DFT results

Q: What does r²SCAN+rVV10 give for a C atom (bonded to H and 2 C; C-C 1.37 to 1.44 Å) of intact adsorbed pyrrole on dehydrated a-SiO2 surface carrying free OH groups (1.4 per nm²) alongside strained, exposed Si atoms (coverage = 0.69/nm2) (remark: one small patch, and a learned potential made the glass; the surface is metastable, as it has a lower form)?
A: The bond length C-H is 1.08 Å and the height above the adsorbate-free surface's top heavy atom is 0.5 Å.

Q: What does optB88-vdW//rev-vdW-DF2 give for the reaction AlI* + H* → Al* + HI* on Al/Ni-terminated NiAl(110) (remark: this method puts whole depositions too far uphill)?
A: The reaction energy (each species adsorbed separately) is 2.01 eV.

Task: estimate the DD-r²SCAN result for the P-P pair (PN–PN) in α-GaN (lowest formation energy configuration for each q) (remark: not checked against measurements).
Answer: relaxation volume (charge +2, Fermi level at the valence band top) 26.7 Å³, relaxation volume (charge +2, Fermi level at the conduction band bottom) 38.7 Å³, slope of the formation energy with tensile biaxial strain in the (001) plane (charge +2, Fermi level at the valence band top) -429 meV/%, slope of the formation energy with tensile strain under uniaxial stress along [100] (charge +2, Fermi level at the valence band top, minimum over orientations) -232 meV/% and slope of the formation energy with tensile strain under uniaxial stress along [100] (charge +2, Fermi level at the valence band top, maximum over orientations) 30 meV/%

Q: What does HSE06 (relaxed in HSE06) give for substitutional F at the O site in a-InGaZnO with In:Ga:Zn = 3:1:2 (on O site, pre-defect bond distances to Ga/In/In = 1.90/2.04/2.20 Å) (remark: a learned potential made the glass; not checked against measurements; one site in one model)?
A: The reaction energy of filling the O vacancy (negative if favourable) (from ½F2, charge 0 when empty and +1 when filled, Fermi level at the conduction band minimum) is -4.47 eV and the reaction energy of filling the O vacancy (negative if favourable) (from ½F2, charge +2 when empty and +1 when filled, Fermi level at the conduction band minimum) is -4.04 eV.

Q: What does HSE06//r²SCAN+rVV10 give for the removal of one surface atom as HfBr4(g) on HBr-treated amorphous HfO2 (bare before treatment, 5.0 HBr/nm² adsorbed) (1.20 nm^2 surface supercell) (remark: not checked against measurements; a rebuilt layer, which a real surface needn't reach; an upper bound; one patch of a glass that a learned potential made)?
A: The removal energy (at the easiest site found, with any ligands taken from the surface) is 3.04 eV.

Q: What does HSE06 on r²SCAN geometries give for an In atom (bonded to 5 O at 2.05 to 2.23 Å) in reduced-density amorphous InGaZnO4 (ρ = 5.24 g cm⁻³) (defect-free, melt-quenched sample 8) (remark: such values missed their lab check, which had only other elements; a learned potential made the glass)?
A: The quadrupole coupling C_Q of ¹¹⁵In is 256 MHz.

Q: What does HSE06 hybrid DFT give for V8N (space group P42/mnm) (after r2SCAN structural relaxation)?
A: The product ρλ of resistivity and mean free path (constant mean free path, along a) is 14.3 ×10⁻¹⁶ Ω m², the product ρλ of resistivity and mean free path (constant mean free path, along c) is 6.20 ×10⁻¹⁶ Ω m² and the product ρλ of resistivity and mean free path (constant mean free path, from the conductivity's mean over directions) is 9.94 ×10⁻¹⁶ Ω m².

Task: estimate the r2SCAN meta-GGA result for Si on the Ru site (SiRu) in AlRu (space group Pm-3m) (remark: not checked against measurements).
Answer: formation energy relative to that of Si's most stable site (extreme Ru-rich limit, where a native defect costs no energy) 2.92 eV, formation energy relative to that of Si's most stable site (extreme Al-rich limit, where a native defect costs no energy) 1.03 eV and formation energy relative to that of Si's most stable site (chemical potentials midway between their two extremes) 1.98 eV

Q: What does transition-state theory on rev-vdW-DF2//r²SCAN+rVV10 give for the reaction [C2H5O]* + Mo(cht)(CO)3 → [C2H5O]Mo(cht)(CO)2* + CO (Mo(cht)(CO)3 = tricarbonyl(cycloheptatriene)molybdenum) at a full inhibitor layer of ethanol (bound by EtOH → C2H5O* + ½ H2; 5.9 per nm²) on bare Mo(110) surface (supercell area 1.54 nm², p_gas = 10 Pa) (remark: not checked against measurements; a spectator ligand has slipped on or left its metal; from a constrained structure, not a true saddle; the constraint may raise the top; with estimated vibrations)?
A: The log10 of the net rate per site in s⁻¹, ignoring competing reactions (150 °C) is -28.2, the log10 of the net rate per site in s⁻¹, ignoring competing reactions (250 °C) is -23.7 and the log10 of the net rate per site in s⁻¹, ignoring competing reactions (350 °C) is -20.6.

Q: What does RPBE give for the fcc Cu Σ13 (510)[001] symmetric tilt grain boundary containing Ru (areal solute density 1/0.98 nm⁻²) (remark: only its sign in r2SCAN was checked against measurements)?
A: The Rice-Wang change in the work of separation per solute atom (negative if embrittling) (solute at its most stable site on either fracture surface) is -0.01 eV.

Q: What does r²SCAN ΔSCF give for Sb on Si's site next to interstitial H in diamond cubic Si (space group Fd-3m) (charge 0, atom: Sb with 4 Si at 2.56 to 2.88 Å, part of the defect) (remark: such values missed their lab check, which had only other elements; one k-point can split like atoms by about 0.3 eV)?
A: The core-level Sb 3d binding-energy shift (relative to Sb on Si's site at charge +1) is -0.88 eV, the initial-state part of the Sb 3d shift (relative to Sb on Si's site at charge +1) is -0.87 eV and the final-state (screening) part of the Sb 3d shift (relative to Sb on Si's site at charge +1) is -0.01 eV.

Q: What does r²SCAN on r²SCAN+rVV10 geometries give for a surface Ru atom (bonded to 9 Ru, and to In of the adsorbate; level with the adsorbate-free surface's top heavy atom; one of 3 alike) beside the adsorbed product of the step InMe3 → InMe2* + Me* on pristine Ru(0001) (coverage = 0.99/nm2) (remark: the product may have lower forms)?
A: The Bader charge of Ru (ground state) is -0.11 e and the Bader charge of Ru (with the core hole, counting its charge) is -0.38 e.

Task: estimate the rev-vdW-DF2 result for CH3C(CH3)N adsorbed on Al-terminated θ-CuAl2(001).
Answer: net Bader charge on the adsorbate -2.06 e, work function change on adsorption (one adsorbate per 1.46 nm²) -0.01 eV and highest harmonic wavenumber of the adsorbate 2990 cm-1

Q: What does rev-vdW-DF2 give for Mo in place of one Ti atom 2.2 Å below the TiN(100) surface?
A: The height of Mo above the clean surface's top atoms is -2.13 Å, the displacement of Mo from the lattice site is 0.07 Å, the distance from Mo to the nearest N is 2.15 Å, the Bader charge of Mo is 1.29 e and the largest displacement of a host atom is 0.13 Å.

Task: estimate the r²SCAN ΔSCF on HSE06 geometries result for an O atom (bonded to 2 Si at 1.61 to 1.63 Å with an angle of 134°; 0.4 Å into the amorphous HfO2 from the SiO2/HfO2 interface nearest the channel's upper face) in a stack of (110) silicon with HfO2 over an interlayer of SiO2 (remark: atoms' shifts narrowly missed their lab check; one small model of the interface; includes this model's interface dipole).
Answer: core-level O 1s binding-energy shift (relative to the mean line inside the amorphous SiO2 on the channel's upper face) 0.47 eV

Q: What does harmonic transition-state theory on RPBE//rev-vdW-DF2 give for SiH3N(C(CH3)(NCH3))(CH3)* → SiH2N(C(CH3)(NCH3))(CH3)* + H* on the Si-terminated CoSi2(111) surface (remark: the saddle is mainly another motion than the bond's breaking)?
A: The log10 of the backward rate constant in s⁻¹ (300 °C, per site at unit coverages) is -5.0 and the log10 of the reaction probability per collision from the gas (300 °C) is -15.0.